Simulation summary

At the the Boltzmann equation for a metal (r2SCAN, scaled by Ziman's formula, with PBEsol's spin-orbit correction) level, Hf6ON2 [P-31m, trigonal] (spin-orbit: if heavy) shows a phonon-limited resistivity at 77 K by Ziman's formula in r2SCAN, with any correction for spin-orbit coupling of 6.07 μΩ cm.

At the the Boltzmann equation for a metal (r2SCAN, scaled by Ziman's formula, with PBEsol's spin-orbit correction) level, Th2Cu5Al5 [Pmmm, orthorhombic] shows a phonon-limited resistivity at 77 K by Ziman's formula in r2SCAN, with any correction for spin-orbit coupling of 3.86 μΩ cm.

According to the Boltzmann equation for a metal (r2SCAN, scaled by Ziman's formula, with PBEsol's spin-orbit correction), HfNb3C4 [Pm-3m] has a phonon-limited resistivity at 77 K by Ziman's formula in r2SCAN, with any correction for spin-orbit coupling of 3.51 μΩ cm.

According to the Boltzmann equation for a metal (r2SCAN, scaled by Ziman's formula, with PBEsol's spin-orbit correction), Ca2ScPt7P3 [I-4m2, tetragonal] has a phonon-limited resistivity at 77 K by Ziman's formula in r2SCAN, with any correction for spin-orbit coupling of 10.45 μΩ cm.

At the the Boltzmann equation for a metal (r2SCAN, scaled by Ziman's formula, with PBEsol's spin-orbit correction) level, Sc4GeTe3 [R3m, rhombohedral] (spin-orbit: if heavy) shows a phonon-limited resistivity at 77 K by Ziman's formula in r2SCAN, with any correction for spin-orbit coupling of 8.37 μΩ cm.

According to the Boltzmann equation for a metal (r2SCAN, scaled by Ziman's formula, with PBEsol's spin-orbit correction), Ta2NiAs [P21/m, monoclinic] has a phonon-limited resistivity at 77 K by Ziman's formula in r2SCAN, with any correction for spin-orbit coupling of 7.35 μΩ cm.

According to the Boltzmann equation for a metal (r2SCAN, scaled by Ziman's formula, with PBEsol's spin-orbit correction), ScNiIrSi3 [I4/mmm, tetragonal] has a phonon-limited resistivity at 77 K by Ziman's formula in r2SCAN, with any correction for spin-orbit coupling of 7.15 μΩ cm.

According to the Boltzmann equation for a metal (r2SCAN, scaled by Ziman's formula, with PBEsol's spin-orbit correction), Hf2PdSb3 [P-4m2, tetragonal] has a phonon-limited resistivity at 77 K by Ziman's formula in r2SCAN, with any correction for spin-orbit coupling of 8.73 μΩ cm.

According to the Boltzmann equation for a metal (r2SCAN, scaled by Ziman's formula, with PBEsol's spin-orbit correction), GeSbTe3 [R3m, rhombohedral] has a phonon-limited resistivity at 77 K by Ziman's formula in r2SCAN, with any correction for spin-orbit coupling of 13.20 μΩ cm.

According to the Boltzmann equation for a metal (r2SCAN, scaled by Ziman's formula, with PBEsol's spin-orbit correction), Sn2Se3 [P-3m1, trigonal] has a phonon-limited resistivity at 77 K by Ziman's formula in r2SCAN, with any correction for spin-orbit coupling of 27.13 μΩ cm.

According to the Boltzmann equation for a metal (r2SCAN, scaled by Ziman's formula, with PBEsol's spin-orbit correction), CaSc2Pt3 [P4/mmm] has a phonon-limited resistivity at 77 K by Ziman's formula in r2SCAN, with any correction for spin-orbit coupling of 2.45 μΩ cm.

At the the Boltzmann equation for a metal (r2SCAN, scaled by Ziman's formula, with PBEsol's spin-orbit correction) level, Sc5SbSe5 [C2/m, monoclinic] shows a phonon-limited resistivity at 77 K by Ziman's formula in r2SCAN, with any correction for spin-orbit coupling of 4.81 μΩ cm.